Computed values

With HSE06 on r2SCAN geometries, we obtain for a Ga atom (bonded to 5 O; 3.58 Å from the defect) at an O vacancy (charge +2; the missing O was bonded to 3 In; nearest metals In at 2.3 Å, In at 2.5 Å, In at 2.7 Å, Ga at 3.2 Å and Ga at 3.6 Å) in a-InGaZnO₄ at a low density of 4.75 g/cm³ (remark: such values missed their lab check; a learned potential made the glass) a ⁷¹Ga quadrupolar coupling constant C_Q of -13.6 MHz.
With HSE06 on r2SCAN geometries, we obtain for a Ga atom (bonded to 4 O; to 5 O without the defect; 1.97 Å from the defect) at an O vacancy (charge +2; the missing O was bonded to 3 Ga; nearest metals Ga at 1.7 Å, Ga at 2.0 Å, Ga at 2.0 Å, Ga at 3.0 Å and Ga at 3.5 Å) in amorphous-phase Ga₂O₃ (remark: such values missed their lab check; a learned potential made the glass; includes a lasting rearrangement of the glass) a ⁷¹Ga quadrupolar coupling constant C_Q of -8.5 MHz.
With LAK on r2SCAN geometries, we obtain for a Ga atom (bonded to 5 O at 1.88 to 2.02 Å) in non-crystalline In–Ga–Zn oxide with [In]:[Ga]:[Zn] = 2:2:1 (undefected host, quenched structure no. 7) (remark: such values missed their lab check; a learned potential made the glass) a ⁷¹Ga quadrupolar coupling constant C_Q of 7.7 MHz.
With LAK on r2SCAN geometries, we obtain for a Ga atom (bonded to 4 O at 1.82 to 1.88 Å) in non-crystalline In–Ga–Zn oxide with [In]:[Ga]:[Zn] = 1:1:2 (undefected host, quenched structure no. 3) (remark: such values missed their lab check; a learned potential made the glass) a ⁷¹Ga quadrupolar coupling constant C_Q of -8.9 MHz.